Simulation summary

CCSD(T)//ωB97X-D3(BJ) gives the gas-phase dissociation TeMe → Te + CH3 (remark: not checked against measurements) a BDE at 0 K of 2.19 eV.

LAK gives substitutional silicon on the zirconium site in an orthorhombic Hf0.5Zr0.5O2 capacitor with TiN(111) top and bottom electrodes (2.1 Å from the electrode's outer plane at interface 1, at a site bonded to 6 O, 6.3×10¹³ per cm²) (remark: one site in one model; the defect moves or rebonds away from this site; includes another atom's leaving its site; includes a wider rearrangement of the stack; far spins add noise; not checked against measurements) a defect formation energy at the electrode's Fermi energy, with chemical potentials taken from Si and hcp Zr of 1.60 eV.

ωB97M-V//ωB97X-D3(BJ) gives gaseous SnCl (name: tin monochloride) a cation energy change on optimisation from the neutral molecule's geometry of -0.08 eV and an energy change on structural relaxation of the anion after vertical electron attachment of -0.13 eV.

ωB97M-V//ωB97X-D3(BJ) predicts that the gas-phase dissociative electron attachment e⁻ + IrCp(CO)(PF3) → Ir(CO)(PF3) + Cp⁻ (remark: not checked against measurements) has a 0 K thermochemical threshold energy of 2.46 eV.

DFT-r2SCAN gives a Zn atom (neighbours O at 2.00, 2.03, 2.05 and 2.23 Å; H at 1.79 Å; nearest metal In at 2.93 Å; 1.79 Å from the defect) at interstitial H (charge -1; as H on metal; nearest metals Zn at 1.8 Å, In at 1.9 Å, Zn at 2.5 Å, In at 3.4 Å and Zn at 3.5 Å) in InGaZnO4 (amorphous, quench rate = 3 K/ps) (remark: such values missed their lab check; a learned potential made the glass; usually not the lowest form at this charge; includes a lasting rearrangement of the glass) a ⁶⁷Zn quadrupole coupling C_Q (eQV_zz/h) of 26.7 MHz and an EFG tensor asymmetry of 0.31.

r²SCAN-D4//ωB97X-D3(BJ) predicts that the gas-phase dissociative electron attachment e⁻ + Si(nPr)(OMe)2 → Si(OMe)2 + nPr⁻ (remark: not checked against measurements) has a 0 K thermochemical threshold energy of 1.84 eV.

HISS predicts that Sr on Ga's site in wurtzite GaN (P63mc) (net spin 1 μB at charge 0 and 0 μB at charge -1) (remark: such values missed their lab check) has an E_rel (q = 0, from the q = -1 geometry) of 0.72 eV, a Huang–Rhys S of the final charge state 0 after a vertical transition at the geometry of charge state -1 of 21, a 1D effective phonon energy ħΩ, charge 0, 0/-1 CCD of 29 meV, an E_rel (q = -1, from the q = 0 geometry) of 0.76 eV, a Huang–Rhys S of the final charge state -1 after a vertical transition at the geometry of charge state 0 of 21 and a 1D effective phonon energy ħΩ, charge -1, 0/-1 CCD of 31 meV.

RPBE predicts that the Ti adatom on Si-terminated C54 TiSi2(111) (ideal cut, with a the shortest axis and c the longest) (remark: not checked against measurements; uses lower magnetic states in which it wasn't relaxed; another, rearranged cut of this plane is lower) has an effective formation energy for the stoichiometric composition of the bulk at 300 °C, relative to that bulk of 1.25 eV.

ωB97M-V/SMD//B3LYP-D4 predicts that Ge(GeH3)3-H oxidation at the Ge-H bond (Ge cluster model, oxidant: HO2⁻, solvent: water) (3 additional explicit water molecules, 1 M etchant, single-step oxidation) (remark: this method missed its lab check; probably too high, as this functional overestimates saddles with a long O-O bond) has a free-energy barrier from the separated reactants for formation of the Ge–O and H–O bonds with cleavage of the Ge–H and O–O bonds at 25 °C of 127.7 kJ mol⁻¹.

r²SCAN + Boltzmann transport with a constant mean free path predicts that Lu3Pd4 (R-3) (at the r2SCAN equilibrium geometry) (remark: not checked against measurements) has a [ρ(B) − ρ(0)]/ρ(0) (orbital, B ⊥ J, mean of three axes, Bλ = 100 T nm) of 2.6 %, a [ρ(B) − ρ(0)]/ρ(0) (orbital, B ⊥ J, mean of three axes, Bλ = 1000 T nm) of 56 %, an orbital Δρ/ρ (B ∥ I, three-axis average, Bℓ = 100 T nm) of 1.3 % and an orbital Δρ/ρ (B ∥ I, three-axis average, Bℓ = 1000 T nm) of 26 %.

r²SCAN+rVV10 gives Y-substituted wurtzite AlN (8.33% of all cation sites) with neighboring c-plane cation layers filled one by one (Al44Y4N48 supercell, cell shape and volume relaxed to zero stress) a density (ρ) of 3.511 g/cc, an effective polar optical phonon frequency in the plane normal to c of 634 1/cm and an effective polar phonon frequency parallel to c of 587 1/cm.

DFT-r2SCAN gives the Σ77 (8-23)[11-2] symmetric tilt grain boundary in fcc Cu a min. Cu-Cu interatomic distance, d_min of 2.34 Å.